Simulation summary

amorphous WO3 with 4.1 OH/nm² (model of the native oxide on W), H2 adsorbed, supercell area 1.46 nm², p_gas = 10 Pa by transition-state theory on optB88-vdW//r2SCAN+rVV10 (remark: not checked against measurements; one patch of a glass that a learned potential made) -> log10 of the equilibrium fractional coverage by the intact molecule at 250 °C, ignoring reactions -7.9
gaseous Cu(acac)(OH2), name: (acetylacetonato)(aqua)copper by binary-encounter-Bethe (BEB) theory on Hartree-Fock orbitals with an ωB97M-V threshold (remark: not checked against measurements; its ionization threshold is unsure; Hartree-Fock's electronic state may differ from DFT's) -> Maxwellian EII rate coefficient at kT_e = 2 eV 7.3e-16 m³/s, Maxwellian EII rate coefficient at kT_e = 3 eV 4.2e-15 m³/s, Maxwellian EII rate coefficient at kT_e = 5 eV 2.3e-14 m³/s, Maxwellian EII rate coefficient at kT_e = 10 eV 1.2e-13 m³/s
the aqueous cleavage of the Si-H bond of Si(SiH3)F2-H (a cluster model of silicon) by HF2⁻, 3 further explicit waters, etchant at 1 mol/L, associative path by LC-ωPBE-D3(BJ)/SMD//B3LYP-D4 (remark: this method missed its lab check; the change with temperature is unreliable) -> log10 of the reaction rate per bond in 1/s from the Eyring equation at 80 °C with 1 M etchant 5.3
Si(100)-(2×1):H with one H on each dimer atom, etch step (*Si)2(*SiH)SiH + H2(g) → (*Si)(*SiH)SiH2 + *SiH (H2 breaking the Si-Si back bond), cell area 1.18 nm² by transition-state theory on ωB97M-V//r2SCAN+rVV10 (remark: r2SCAN+rVV10 missed its lab check on barriers) -> log10 r (r in s⁻¹ per free site) from the gas phase at 1 Torr, 25 °C -43.2, log10 r (r in s⁻¹ per free site) from the gas phase at 1 Torr, 250 °C -22.9, log10 r (r in s⁻¹ per free site) from the gas phase at 1 Torr, 600 °C -12.1
amorphous Al2O3 with 7.2 OH per nm², reaction Mo(CO)6 → Mo(CO)5* + CO at a full inhibitor layer of butanoic acid (bound by nPrCOOH + OH* → C4H7O2* + H2O; 4.5 per nm²), less one molecule per cell,, 1.11 nm² cell, gas at 10 Pa by transition-state theory on optB88-vdW//r2SCAN+rVV10 (remark: not checked against measurements; an unconfirmed saddle; one patch of a glass that a learned potential made; the reference layer relaxed to a lower form; the slab has a lower form; with estimated vibrations) -> log10(r_net / s⁻¹) per site at 150 °C, competing reactions neglected -13.9, log10(r_net / s⁻¹) per site at 250 °C, competing reactions neglected -11.3, log10(r_net / s⁻¹) per site at 350 °C, competing reactions neglected -9.7
step from cyclo[CCHCH(O)CHCH]* and O* (initial state) to cyclo[CCCH(O)CHCH]* and OH* (final state) on the Ru(10-11) facet by RPBE//rev-vdW-DF2 (remark: not checked against measurements) -> ΔE_rxn (species adsorbed separately) 0.92 eV
amorphous SiO2 after drying, with 1.4 free OH/nm² and exposed, strained Si centers, C atom (bonded to 2 H and 2 C; the higher in binding energy of 2 such) of intact adsorbed BuSH, at a coverage of 0.69/nm² by r2SCAN ΔSCF on r2SCAN+rVV10 geometries (remark: its lab check passed, but had no case like this; one small patch, and a learned potential made the glass; the surface is metastable, as it has a lower form) -> C 1s BE (vs. E_vac of the adsorbate-free surface, one-point calibration to experiment) 291.21 eV
amorphous InGaZnO4 (cooled at 3 K/ps), In atom (bonded to 5 O; to 6 O without the defect; 2.39 Å from the defect) at an O vacancy (charge 0; the missing O was bonded to 3 In; nearest metals In at 1.7 Å, In at 2.1 Å, In at 2.4 Å, Ga at 2.9 Å and Ga at 3.5 Å) by HSE06 on r2SCAN geometries (remark: such values missed their lab check, which had only other elements; a learned potential made the glass) -> C_Q (e²qQ/h) of ¹¹⁵In 408 MHz
one Cu atom on free-standing monolayer h-BN with a single B vacancy, at 2% biaxial tension by r2SCAN+rVV10 (remark: this method missed its lab check) -> E_bind at the most favourable binding site, free-atom reference, positive when bound 6.67 eV, energy of the transition state for crossing the sheet, with the free atom as zero -6.01 eV, adsorption energy at the most stable site relative to bulk Cu, negative if more stable than the bulk -2.53 eV, transition-state energy of through-layer migration, bulk copper as reference -1.88 eV, ΔE_min (ref. adatom on pristine sheet) -6.05 eV, energy difference between the penetration transition state and an adatom on the pristine sheet, positive if the transition state is higher -5.39 eV
reaction cod* → cyclo[CCH2CH2CHCHCH2CH2CH]* + H* on Al-terminated θ-CuAl2(001), cod: 1,5-cyclooctadiene by RPBE//rev-vdW-DF2 -> intrinsic activation energy of the surface step, from the adsorbed reactant 1.75 eV, ETS relative to the gas-phase reactant 1.46 eV
amorphous hydrogenated silicon carbide (a-SiC:H) containing 42 at.% hydrogen (Si40C44H60 model), reaction Si-H + NH3 → Si-NH2 + H2 of one molecule with one Si-H bond, at one 1.49 Å bond picked as typical, with the attacked Si bonded to 1 H, 2 C and 1 Si, and the leaving H to 1 Si, at the transition state by r2SCAN+rVV10 (remark: the glass is a bond-switching model) -> imag. freq. (rest of host fixed) 1346 cm⁻¹, distance between the attacked Si and the leaving H 1.82 Å, Si–N distance (attacked atom to the molecule's N) 1.88 Å, distance of the transferred hydrogen atom from the molecule's nitrogen atom 1.28 Å, H–H distance between the leaving and transferred atoms 1.04 Å
amorphous SiO2 with one OH group to six Si (modelled as Si36O75H6), reaction Si-OH + HCl → Si-Cl + H2O of one molecule with one Si-OH bond, at one 1.62 Å bond picked for a low product, with the attacked Si bonded to 4 O, and the leaving O to 1 H and 1 Si at an angle of 124° to the bond by rev-vdW-DF2 on r2SCAN+rVV10 geometries (remark: the same calculation in r2SCAN+rVV10 missed its lab check on reaction energies; the glass is a bond-switching model) -> energy of reaction (referenced to the free gas and pristine glass, with the byproduct desorbed to the gas phase, negative when favorable) 0.11 eV
a-InGaZnO (In:Ga:Zn = 3:1:2), O atom (bonded to 3 In and 1 Zn; 3.05 Å from the defect) at an O vacancy holding two H (charge 0; as two H on metals; the missing O was bonded to 1 In, 1 Ga and 2 Zn; nearest metals Zn at 1.9 Å, Ga at 1.9 Å, Zn at 2.2 Å, In at 2.8 Å and Ga at 3.4 Å) by HSE06 on r2SCAN geometries (remark: such values missed their lab check; a learned potential made the glass) -> ¹⁷O NMR quadrupolar coupling parameter C_Q 4.29 MHz
Mo [Im-3m], Nb migration by the vacancy mechanism, on Mo's site, paired with a vacancy of Mo by DFT-r2SCAN -> Bader charge on Nb at the saddle point 0.70 e, magnetic moment of Nb at the transition state 0.0 Bohr magnetons, saddle-point relaxation volume -3.8 Å³, d_min(Nb-Mo) at the TS 2.72 Å
interstitial N at the Σ5 (310)[001] symmetric tilt grain boundary in CsCl-type RhAl, one solute atom per 0.84 nm² by RPBE (remark: not checked against measurements) -> change in Griffith work of interfacial separation per solute atom (Rice-Wang, negative if embrittling), solute kept at the site where cleavage finds it 0.35 eV
glassy Ta2O5, reaction Ta-O + NH3 → Ta-NH2 + H-O of one molecule with one Ta-O bond, one scissile bond of 2.04 Å selected for a low-lying transition state, with 6 O around the target Ta and 2 Ta around the leaving O, whose other bond is at 159° to it by r2SCAN+rVV10 (remark: this method missed its lab check on reaction energies; a learned potential made the glass; other bonds change too; the search is unsure in glasses with a metal; the attacked bond doesn't fully break; includes a lasting rearrangement of the glass) -> energy of reaction from the separated gas molecule and glass, negative when energetically favored -0.25 eV